First-principles data

- monoclinic Ta$_{3}$ZrN$_{6}$ [P2$_{1}$/m]: r²SCAN average Bader charge of Zr 2.26 e, average Bader charge of Ta 2.58 e, average Bader charge of N -1.67 e
- tetragonal Bi$_{4}$Ag$_{3}$YBa$_{2}$ [P-4m2]: r2SCAN+rVV10 cell volume per atom 31 Å3/atom
- tetragonal Np$_{2}$BaRb$_{2}$S$_{7}$ [I4/mmm]: r2SCAN+rVV10 m$_{e}$* (DOS) 4.9 mₑ, N$_{C}$ (300 K) 2.7e+20 cm^-3, CB1–CB2 separation within the CBM spin channel 0.11 eV, effective mass of holes 1.5 mₑ, valence band DOS mass 2.1 mₑ, N$_{V}$ (300 K) 7.5e+19 cm^-3
- trigonal Zn$_{8}$CaLi$_{3}$ [P3m1]: r²SCAN real part ε$_{1}$ of the complex permittivity for 633 nm light -16, imaginary part of the relative permittivity at 633 nm 21
- monoclinic KTeOF$_{3}$ [P2$_{1}$]: r2SCAN with spin–orbit coupling spin-orbit-induced spin splitting in the valence band 0.00 meV, spin splitting Δ$_{CB}$ 33 meV
- cubic AlCoSc$_{4}$ [F-43m]: r²SCAN intraband plasma frequency 1.11 eV, rms band velocity at the Fermi level 1.12 ×10⁵ m/s, ρ$_{0λ}$ product 53.2 ×10⁻¹⁶ Ω m², current spin polarisation P 7 %
- triclinic C$_{29}$H$_{35}$NO$_{6}$ [P1]: r2SCAN+rVV10 electric field gradient V$_{zz}$ at N -10.2 ×10²¹ V/m², EFG asymmetry (N) 0.01, magnitude of C$_{Q}$(N) 5.03 MHz, highest N NQR frequency 3.79 MHz
- orthorhombic Pt$_{3}$NiY$_{4}$ [Pmm2]: r²SCAN DOS at the Fermi level (SOC included) 0.71 per eV per atom, E$_{coh}$ (SOC) 5.62 eV per atom